Calculated properties

Mo$_3$Al [Pm-3n, cubic], Cr$_3$Si structure, sheared on the (001) plane in the [110] direction, all other stresses zero
functional: r²SCAN
length of the most stretched Mo–Al bond at 38.5% shear strain: 3.234 Å

magnesium aluminium oxide spinel [Fd-3m, cubic], Mn$_{Al}$
functional: r2SCAN with HSE06 band edges
remark: this method missed its lab check on levels
zero-phonon energy for electron capture at a centre of charge +1: 3.81 eV
reorganization energy for electron capture by the q = +1 defect: 1.46 eV
mean energy of the phonons coupled to electron capture by a center of charge +1: 82 meV
lower limit of the Huang-Rhys parameter for electron capture at q = +1: 17.7
classical electron capture barrier ΔE$_b$ (initial charge +1): 0.95 eV
full width at half maximum of the emission band at 300 K for electron capture at charge +1: 0.85 eV

aqueous cleavage of the Si-O bond of Si(OSiH$_3$)$_2$F-OSiH$_3$ (a cluster model of SiO$_2$) by water (helped by acetic acid), 1 M etchant, 3 more waters treated explicitly, associative channel, distinct from the lowest-lying path found
functional: ωB97M-V/SMD//B3LYP-D4
remark: this method missed its lab check
Gibbs free energy of activation ΔG‡ at 25 °C for the greatest climb from the reactants or any previously reached minimum: 66.4 kJ mol⁻¹

H-passivated Si(100)-2×1 surface made up of H–Si–Si–H dimers, band of the C-H stretch of CH2 bonded to C and N (the 2nd highest in wavenumber of 4 such; 3 modes per cell) at the reacting site after the step Si-H* + Hf(NEt2)4 → Si-Hf(NEt2)3* + HNEt2, computational cell 1.2 nm² in area
functional: GGA-PBEsol
remark: not checked against measurements; the product may have lower forms
infrared band strength per cell for out-of-plane polarisation: 33 km/mol

4H-SiC [P63mc], interstitial C next to interstitial H, net spin 0 μB at charge +1 and 1 μB at charge 0
functional: HISS
remark: this method missed its lab check
transition level ε(+/0) measured from the VBM: 1.54 eV
transition level ε(+/0) measured down from the CBM: 2.14 eV

first transition state in the aqueous cleavage of the Ge-Ge bond of Ge(OH)3-GeH3 (a cluster model of germanium) by HF2⁻ with NH4⁺, 3 further explicit waters, etchant at 1 mol/L, its parts already together, associative path; at this point: Ge-F forms and H transfer
functional: B3LYP-D4/C-PCM
Ge(central)–Ge(leaving) bond length: 2.429 Å
magnitude of the unstable-mode frequency: 71 cm^-1
length of the forming Ge–F bond: 2.655 Å
∠(forming bond, bond to LG): 79 °

Ti(NMe2)4 adsorbed on Ge(100)-(2×1), with one H on each dimer atom, adsorbed as the whole molecule, 0.78 per square nanometre
functional: rev-vdW-DF2//r2SCAN+rVV10
remark: not checked against measurements
E$_{ads}$ (negative for stable adsorption): -0.58 eV

CH$_3$CH$_2$OH* → CH$_3$CH$_2$O* + H* on Ir(111) with 1.9 hfac ligands per nm² preadsorbed, 1.61 nm² cell, hfac: hexafluoroacetylacetonate
functional: optB88-vdW//rev-vdW-DF2
remark: not checked against measurements
reaction energy E$_{rxn}$, non-interacting separate adsorbates: 0.55 eV

Si(CH$_3$)(OH)$_2$-OSiH$_3$ cluster (model of a low-k organosilicate) at the second transition state of its aqueous Si-O bond cleavage by H$_3$PO$_4$, 6 further explicit waters, etchant at 1 mol/L, associative path; at this point: Si-O breaks
functional: B3LYP-D4/C-PCM
Si–O_LG distance (LG: leaving group): 2.304 Å
magnitude of the unstable-mode frequency: 88 cm^-1

β-Si3N4(0001) with 6.0 NH2 and 6.0 NH per nm², reaction N-SiH(NMe2)2* + NH2 → N-SiH(NMe2)(NMeCH2)* + NH3 (hydrogen abstraction by a radical; following N-H* + SiH(NMe2)3 → N-SiH(NMe2)2* + HNMe2; the grafted Si is bonded to one NH of the surface), 1.50 nm² cell
functional: HSE06-D3(BJ)//r2SCAN+rVV10
remark: not checked against measurements; a lower path may exist
reaction barrier with respect to the adsorbed initial state: 0.03 eV
E$_{TS}$ relative to the separated reactants: -0.05 eV
reverse energy barrier from the product state before desorption: 0.90 eV
overall barrier height including desorption, max(E$_j$ − E$_i$) over all states i and later states j: 0.19 eV

one H atom on freestanding h-BN monolayer with a Stone–Thrower–Wales defect, relaxed defect with distinct sides, one designated upper
functional: r2SCAN+rVV10
remark: not checked against measurements; the atom heals the defect; roughly relaxed, and needn't be a minimum or a saddle
energy relative to the free atom held at the neck of the widest channel: 1.12 eV

stibnite antimony(III) sulfide, Sn$_{S}$, Wyckoff position 4c, coordinated by 3 Sb at an average distance of 2.75 Å
functional: r2SCAN+rVV10 with HSE06 band edges
remark: a further charge may be stable
lowest charge state that is stable: -2 e

wurtzite AlN [P63mc], Ag on Al's site, charge -1, spin 1/2, about C3v symmetry, nucleus: N with 3 Al at 1.81 to 1.84 Å and 1 Ag at 2.18 Å, 3.49 Å from the atom with the most spin, mean of 3 alike
functional: HSE
a$_{iso}$(¹⁴N): 3.12 MHz
dipolar hyperfine coupling T of ¹⁴N (A∥ = A$_{iso}$ + 2T): 3.51 MHz
quadrupolar coupling constant C$_Q$ for nitrogen-14: 1.02 MHz
asymmetry of the EFG tensor: 0.40
integrated spin magnetization in the atom's Voronoi volume: 0.065 electrons
net s-electron spin within the atom's projector augmented-wave sphere: 0.002 electrons

NH$_2$NH on Ru(10-15) in the presence of preadsorbed Cp (1.8 × 10¹⁴ cm⁻²), slab area 1.69 × 10⁻¹⁴ cm² per cell
functional: rev-vdW-DF2
remark: this method missed its lab check on clean surfaces
formation energy relative to NH$_3$(g) and H$_2$(g): 0.21 eV

perovskite BaTiO$_3$:Sc,F (1 Sc_Ti + 1 F_O per 8 f.u.), most stable configuration found, fully relaxed, monoclinic Cm, pseudocubic a ≤ b ≤ c
functional: LDA
remark: not checked against measurements; includes local shifts around the defects
average polar displacement of Ti along a: 0.060 Å
b component of the average Ti polar displacement: 0.060 Å
average polar shift of Ti in the c direction: 0.124 Å

bare Co(0001), ordered monolayer of the carboxylic acid C13H10O2 (R-COOH → RCOO* + ½ H2, R = biphenyl-4-yl), 3.81 molecules per nm², 2 per cell
functional: optB88-vdW on rev-vdW-DF2 geometries
remark: this kind of calculation missed its lab check; such changes were mostly too negative; noisy by about 0.05 eV
work function shift ΔΦ on coating: -1.55 eV